Calculated properties

[vdW-DF3-opt2] BaSbP2 in C2/m: mean atomic volume = 27.3 Å³ per atom
[MS-PBEl] Cu2Sb-type manganese aluminum germanide, chromium replacing manganese, 1 in 8 (remark: doubtful: it includes the strain energy of another functional's geometry): substitution energy E_sub = 0.20 eV
[DFT-r2SCAN] Ni2AuCu(100) in I-4m2, 7.3 Å film: magnetic moment = 0.36 μB per atom
[DFT (LDA)] ZnSb2(100) in P4_32_12, 8.9 Å film: calculated energy gap = 0.86 eV
[rev-vdW-DF2] Sb4SSe3Te2 in Cm, neutral antimony vacancy (site 3 of 4), 30-atom cell, from the pure elements: defect formation enthalpy ΔHf = 2.05 eV
[DFT-r2SCAN] Mg2Co3Ga in R-3m, neutral Co vacancy, 24-atom cell: average outward movement of the atoms coordinating the defect site = 0.011 Å, largest atomic shift in the host crystal = 0.082 Å
[DFT-HSE06] BaInTaO5(110) in C2/c, 11.0 Å film: CBM depth below vacuum = 2.03 eV
[r2SCAN+SOC] PtPd5 in C2/m: electronic DOS in a window of about ±0.2 eV centered on the Fermi energy = 1.868 states/eV per atom
[DFT (LDA)] ZrRhAs(110) in F-43m, 4.3 Å film (remark: doubtful: it includes the strain energy of another functional's geometry): specific surface energy = 1.93 J/m^2
[DFT-r2SCAN] AlTiSiN(10-10) in P6_3mc, 4.9 Å film (remark: doubtful: the cells may differ in a second way, such as a distortion that only some of them made, so their differences needn't come from the stated change): mean nearest-neighbour (NN) spacing = 2.092 Å, shortest interatomic distance = 1.807 Å
[HSE06+D3(BJ)] In3Ga3STe5 in Cm, freestanding sheet, 2 layers: effective mass of electrons = 0.30 m_e
[DFT (LDA)] Sr4O3F2(110) in C2/m, 10.2 Å film: CBM depth below vacuum = 1.91 eV
[rMS-RPBEl] Mg4ScRh5(110) in P4/mmm, 6.6 Å film (remark: doubtful: it includes the strain energy of another functional's geometry): specific surface energy = 1.70 J/m^2
[SevenNet-0 (machine-learned potential)] Ta5W6Mo in Immm (remark: without LO-TO splitting): maximum zone-center phonon frequency (no LO-TO splitting) = 171 cm-1
[DFT-r2SCAN] Ga3BN2As2 in Cm, neutral gallium vacancy (site 2 of 3), 32-atom cell: largest atomic shift in the host crystal = 0.385 Å
[DFT-r2SCAN] HfTi4N5 in Immm: electronic DOS in a window of about ±0.2 eV centered on the Fermi energy = 0.402 states/eV per atom